DFT results

Within HSE06, hexagonal perovskite Ba8CoNb6O24 is found to have a calculated min. direct gap of 3.63 eV.
orthorhombic SrTeSe2 (space group No. 31) was studied in HSE06, where its calculated min. direct gap equals 1.73 eV, its calculated electronic band gap E_g with SOC included equals 1.29 eV and its calculated lowest direct bandgap including spin-orbit interaction equals 1.63 eV.
Within r2SCAN+rVV10, monoclinic C6H4CuN2O10 (space group No. 15) is found to have a calculated min. direct gap of 1.16 eV.
As measured, RuAsP (phase not stated) has a band gap of 0.8 eV. monoclinic RuAsP (space group No. 10) was studied in HSE06, where its calculated min. direct gap equals 1.51 eV and its calculated electronic band gap E_g with SOC included equals 0.69 eV.
triclinic CsBiSn2Br8 (space group No. 2) was studied in r2SCAN+rVV10, where its calculated min. direct gap equals 2.41 eV and its calculated electronic band gap E_g with SOC included equals 1.53 eV.
trigonal PbZn2F6 (space group No. 162) was studied in HSE06, where its calculated min. direct gap equals 6.16 eV, its calculated electronic band gap E_g with SOC included equals 5.34 eV and its calculated lowest direct bandgap including spin-orbit interaction equals 5.74 eV.
orthorhombic CuHfTiS4 (space group No. 74) was studied in HSE06, where its calculated min. direct gap equals 0.83 eV.
hexagonal K2ZrSi3O9 (space group No. 176) was studied in HSE06, where its calculated min. direct gap equals 6.85 eV and its calculated electronic band gap E_g with SOC included equals 6.68 eV.
Within HSE06, YAlGeO5 (space group C2/c) is found to have a calculated min. direct gap of 5.32 eV and a calculated electronic band gap E_g with SOC included of 5.29 eV.
K2PbNpSe4 (space group P2/m) was studied in r2SCAN+rVV10, where its calculated min. direct gap equals 0.90 eV and its calculated electronic band gap E_g with SOC included equals 0.76 eV.
Within HSE06, trigonal BSe (space group No. 164) is found to have a calculated min. direct gap of 3.97 eV and a calculated electronic band gap E_g with SOC included of 2.72 eV.
Within HSE06, orthorhombic RbGdCdSe3 (space group No. 63) is found to have a calculated min. direct gap of 3.00 eV.
Within HSE06, monoclinic Sr2AmTaO6 (space group No. 14) is found to have a calculated min. direct gap of 3.14 eV.
monoclinic LiSr2B5O10 (space group No. 11) was studied in HSE06, where its calculated min. direct gap equals 7.21 eV and its calculated electronic band gap E_g with SOC included equals 7.02 eV.
Within HSE06, rhombohedral RbKCl2 (space group No. 166) is found to have a calculated min. direct gap of 6.45 eV and a calculated electronic band gap E_g with SOC included of 6.41 eV.
Within HSE06, Mg5(BO3)3F (space group Pnma) is found to have a calculated min. direct gap of 7.56 eV and a calculated electronic band gap E_g with SOC included of 7.27 eV.
Within HSE06, monoclinic Li5NpSe5 (space group No. 12) is found to have a calculated min. direct gap of 0.96 eV.
Within HSE06, orthorhombic Li2MgGeS4 (space group No. 31) is found to have a calculated min. direct gap of 3.90 eV and a calculated electronic band gap E_g with SOC included of 3.85 eV.
rhombohedral FrBiPo2 (space group No. 166) was studied in HSE06, where its calculated min. direct gap equals 0.98 eV and its calculated electronic band gap E_g with SOC included equals 0.00 eV.
Within HSE06, K4RaH6 (space group Cmcm) is found to have a calculated min. direct gap of 3.88 eV, a calculated electronic band gap E_g with SOC included of 3.81 eV and a calculated lowest direct bandgap including spin-orbit interaction of 3.81 eV.
rhombohedral LaMg3Bi3 (space group No. 148) was studied in HSE06, where its calculated min. direct gap equals 1.39 eV, its calculated electronic band gap E_g with SOC included equals 0.48 eV and its calculated lowest direct bandgap including spin-orbit interaction equals 0.84 eV.
Within r2SCAN, tetragonal CaAgCu2F8 (space group No. 82) is found to have a calculated min. direct gap of 0.19 eV.
Within r2SCAN, Na2H4Te2O7 (space group P-1) is found to have a calculated min. direct gap of 4.24 eV and a calculated electronic band gap E_g with SOC included of 4.13 eV.
trigonal CuPdAsO6 (space group No. 163) was studied in HSE06, where its calculated min. direct gap equals 0.55 eV.
Within HSE06, monoclinic Pb3V2O8 (space group No. 14) is found to have a calculated min. direct gap of 4.18 eV, a calculated electronic band gap E_g with SOC included of 3.99 eV and a calculated lowest direct bandgap including spin-orbit interaction of 3.99 eV.
CsEr2Cu3S5 (space group Cmcm) was studied in HSE06 (remark: 4f levels left out), where its calculated min. direct gap equals 2.47 eV.
Within HSE06, monoclinic CsMoF5 (space group No. 15) is found to have a calculated min. direct gap of 2.79 eV.
Within r2SCAN+rVV10, monoclinic C6H18Cl2N6Pt (space group No. 14) is found to have a calculated min. direct gap of 3.08 eV and a calculated electronic band gap E_g with SOC included of 3.00 eV.
Within HSE06, triclinic LiV4O10 (space group No. 1) is found to have a calculated min. direct gap of 2.19 eV.
trigonal EuBr2·6H2O (space group No. 150) was studied in HSE06, where its calculated min. direct gap equals 2.44 eV.
Within HSE06, monoclinic TlCrGeS3 (space group No. 11) is found to have a calculated min. direct gap of 1.12 eV.
monoclinic Zn2P2S7 (space group No. 5) was studied in HSE06, where its calculated min. direct gap equals 3.53 eV and its calculated electronic band gap E_g with SOC included equals 3.40 eV.